First-principles data

Q: What does LDA give for C₃₆H₃₀O₆ [P1̄, No. 2] (remark: doubtful: it includes the strain energy of another functional's geometry)?
A: The E_form is -0.13 eV/atom.

Task: estimate the rev-vdW-DF2 result for TiMoSe₄ [Cmm2, No. 35].
Answer: mean density of states in a window of roughly ±0.2 eV centred on E_F 0.684 states/eV per atom

Task: estimate the TASK result for BaZrF₆ [Fm3̄m, No. 225] ((110)-plane biaxial strain: -2.25%).
Answer: median energy of optical transitions 15.62 eV

Q: What does PET-OMAD-S (machine-learned potential) give for SrCa₃Cu₄ [P3m1, No. 156]?
A: The shear modulus (VRH average) is 13.21 GPa, the Hill-averaged Young's modulus is 34.35 GPa, the elastic modulus C11 is 63.34 GPa, the elastic modulus C12 is 27.66 GPa, the elastic modulus C13 is 13.53 GPa and the elastic modulus C33 is 36.37 GPa.

Q: What does r2SCAN give for Pd₈TeSe [C2, No. 5] ((001)-plane biaxial strain: -1%)?
A: The average volume per atom is 16.1 Å3/atom.

Task: estimate the HSE06 result for B₂PSb [Pmc2₁, No. 26].
Answer: mass density 5.020 g cm⁻³, avg. NN distance r_NN 2.032 Å, a 3.411 Å, b-axis length 5.962 Å, c-axis lattice parameter 5.671 Å and mean B-site bond distance (CN = 4) 2.114 Å

Q: What does r2SCAN give for ε1-Cu3Ge [Pmmn] (+0.8% uniaxial strain along [010])?
A: The distance from Ge to its farthest first-shell neighbor is 2.668 Å and the average Poisson strain is -0.298 %.

Q: What does PBEsol give for MnSn2TaO8 [Imm2] (remark: doubtful: the cell isn't fully relaxed)?
A: The mean density of states in a window of roughly ±0.4 eV centred on E_F is 0.153 states/eV per atom, the spin polarization around the Fermi energy is 72.08 %, the maximum phonon frequency at Γ (simulation cell) is 793.9 cm-1, the largest single-site spin moment (m_max) is 3.494 μB and the energy difference ΔE with respect to the Cmmm ordered configuration is -7.184 meV atom⁻¹.

Task: estimate the r2SCAN0 result for Al4B3P3As4 [R3m].
Answer: calculated E_g (direct) 2.215 eV

Task: estimate the r2SCAN result for Mg₂Zn₃O₅ [Imm2, No. 44].
Answer: calculated electronic band gap 2.12 eV
Measurements on Zn0.6Mg0.4O (alloy, wurtzite, P63mc) find an optical gap of 4.35 eV (film, 298 K, direct-gap plot, excitonic edge, barrier layer, optical transmittance).

Q: What does PET-OMat-S (machine-learned potential) give for YAg4Ga [Cmmm]?
A: The average volume per atom is 20.2 Å3/atom.

Task: estimate the HSE06 result for CuIrNiAl [Pmmm].
Answer: average volume per atom 12.4 Å3/atom